First-principles data

| formula | system | theory | remark | W-Cl bond length in the transition state (breaking bond) [Å] | imaginary frequency of the transition state (magnitude, rigid slab) [cm-1] | net charge on the adsorbate at the saddle point (Bader partitioning) [e] | ZPE correction to E$_{a}$,fwd [eV] |
|---|---|---|---|---|---|---|---|
| the reaction WCl5* → WCl4* + Cl* on Si-terminated tetragonal WSi2(112) precovered with 5.6 I per nm² | 1.24 nm² cell | rev-vdW-DF2 | the layer has a lower arrangement that the search missed; the surface itself rearranges; the layer rearranges into a higher form than its reference, and a lower one may exist; may include a further rebuilding of the surface | 3.55 | 18 | -0.62 | 0.00 |